Calculated properties

ligand-exchange pathway from AlCl3 + BH3 to AlHCl2 + BH2Cl in the gas phase by collision-limit rate theory on PBE0-D3(BJ)//ωB97X-D3(BJ) (remark: not checked against measurements; no saddle was found, and the real rate may be far lower) → log10 of an upper bound on the high-pressure-limit rate coefficient in cm³ molecule⁻¹ s⁻¹ at 100 °C -14.1, log10 of an upper bound on the high-pressure-limit rate coefficient in cm³ molecule⁻¹ s⁻¹ at 200 °C -12.9, log10 of an upper bound on the high-pressure-limit rate coefficient in cm³ molecule⁻¹ s⁻¹ at 300 °C -12.0, log10 of an upper bound on the high-pressure-limit rate coefficient in cm³ molecule⁻¹ s⁻¹ at 400 °C -11.4
gas-phase oxidative addition Ru(cymene) + SiH2Cl2 → RuH(SiHCl2)(cymene), cymene: p-cymene by collision theory for hard spheres 5 Å across (remark: not checked against measurements; no saddle was found, and the real rate may be far lower; needs a change of spin, so may be far slower; may be far slower at low pressure) → log10 of the upper limit to the high-pressure rate constant (cm³ molecule⁻¹ s⁻¹) for the singlet pathway at 100 °C -9.6, log10 of the upper limit to the high-pressure rate constant (cm³ molecule⁻¹ s⁻¹) for the singlet pathway at 200 °C -9.5, log10 of the upper limit to the high-pressure rate constant (cm³ molecule⁻¹ s⁻¹) for the singlet pathway at 300 °C -9.5, log10 of the upper limit to the high-pressure rate constant (cm³ molecule⁻¹ s⁻¹) for the singlet pathway at 400 °C -9.5
protonolysis reaction ZnCl2(g) + H2O2(g) → Zn(OOH)Cl(g) + HCl(g) by collision-limit rate theory on CCSD(T)//ωB97X-D3(BJ) (remark: the same calculation in ωB97M-V missed its lab check on rates; no saddle was found, and the real rate may be far lower) → log10 of an upper bound on the high-pressure-limit rate coefficient in cm³ molecule⁻¹ s⁻¹ at 100 °C -20.8, log10 of an upper bound on the high-pressure-limit rate coefficient in cm³ molecule⁻¹ s⁻¹ at 200 °C -18.2, log10 of an upper bound on the high-pressure-limit rate coefficient in cm³ molecule⁻¹ s⁻¹ at 300 °C -16.4, log10 of an upper bound on the high-pressure-limit rate coefficient in cm³ molecule⁻¹ s⁻¹ at 400 °C -15.2
ligand-exchange pathway from TiCl4 + AlH(CH3)2 to TiHCl3 + Al(CH3)2Cl in the gas phase by collision-limit rate theory on PBE0-D3(BJ)//ωB97X-D3(BJ) (remark: not checked against measurements; no saddle was found, and the real rate may be far lower) → log10 of an upper bound on the high-pressure-limit rate coefficient in cm³ molecule⁻¹ s⁻¹ at 100 °C -9.6, log10 of an upper bound on the high-pressure-limit rate coefficient in cm³ molecule⁻¹ s⁻¹ at 200 °C -9.5, log10 of an upper bound on the high-pressure-limit rate coefficient in cm³ molecule⁻¹ s⁻¹ at 300 °C -9.5, log10 of an upper bound on the high-pressure-limit rate coefficient in cm³ molecule⁻¹ s⁻¹ at 400 °C -9.4
gas-phase ligand exchange Al(CH3CH(CH3)O)(CH3)2 + SiH2Cl2 → Al(CH3)2Cl + SiH2ClOCH(CH3)2 by collision theory for hard spheres 5 Å across (remark: not checked against measurements; no saddle was found, and the real rate may be far lower; a second search found a slower path, over a saddle) → log10 of an upper bound on the high-pressure-limit rate coefficient in cm³ molecule⁻¹ s⁻¹ at 100 °C -9.5, log10 of an upper bound on the high-pressure-limit rate coefficient in cm³ molecule⁻¹ s⁻¹ at 200 °C -9.5, log10 of an upper bound on the high-pressure-limit rate coefficient in cm³ molecule⁻¹ s⁻¹ at 300 °C -9.4, log10 of an upper bound on the high-pressure-limit rate coefficient in cm³ molecule⁻¹ s⁻¹ at 400 °C -9.4
gas-phase protolysis Cu(Me-amd) + CH3OH → Cu(CH3O) + HMe-amd, HMe-amd: N,N'-dimethylacetamidine, Me-amd: N,N'-dimethylacetamidinate by collision-limit rate theory on CCSD(T)//ωB97X-D3(BJ) (remark: the same calculation in ωB97M-V missed its lab check on rates; no saddle was found, and the real rate may be far lower; the pair may be trapped as a complex) → log10 of an upper bound on the high-pressure-limit rate coefficient in cm³ molecule⁻¹ s⁻¹ at 100 °C -18.0, log10 of an upper bound on the high-pressure-limit rate coefficient in cm³ molecule⁻¹ s⁻¹ at 200 °C -16.0, log10 of an upper bound on the high-pressure-limit rate coefficient in cm³ molecule⁻¹ s⁻¹ at 300 °C -14.6, log10 of an upper bound on the high-pressure-limit rate coefficient in cm³ molecule⁻¹ s⁻¹ at 400 °C -13.7
ligand-exchange pathway from ZrCl4 + Al(CH3)3 to Zr(CH3)Cl3 + Al(CH3)2Cl in the gas phase by collision-limit rate theory on PBE0-D3(BJ)//ωB97X-D3(BJ) (remark: not checked against measurements; no saddle was found, and the real rate may be far lower; a second search found a slower path, over a saddle) → log10 of an upper bound on the high-pressure-limit rate coefficient in cm³ molecule⁻¹ s⁻¹ at 100 °C -10.3, log10 of an upper bound on the high-pressure-limit rate coefficient in cm³ molecule⁻¹ s⁻¹ at 200 °C -9.9, log10 of an upper bound on the high-pressure-limit rate coefficient in cm³ molecule⁻¹ s⁻¹ at 300 °C -9.7, log10 of an upper bound on the high-pressure-limit rate coefficient in cm³ molecule⁻¹ s⁻¹ at 400 °C -9.6
gas-phase reaction of AlF3 with HN(CH3)2 to form Al(N(CH3)2)F2 by proton transfer and HF elimination by collision-limit rate theory on CCSD(T)//ωB97X-D3(BJ) (remark: the same calculation in ωB97M-V missed its lab check on rates; no saddle was found, and the real rate may be far lower; the pair may be trapped as a complex) → log10 of an upper bound on the high-pressure-limit rate coefficient in cm³ molecule⁻¹ s⁻¹ at 100 °C -21.4, log10 of an upper bound on the high-pressure-limit rate coefficient in cm³ molecule⁻¹ s⁻¹ at 200 °C -19.0, log10 of an upper bound on the high-pressure-limit rate coefficient in cm³ molecule⁻¹ s⁻¹ at 300 °C -17.4, log10 of an upper bound on the high-pressure-limit rate coefficient in cm³ molecule⁻¹ s⁻¹ at 400 °C -16.2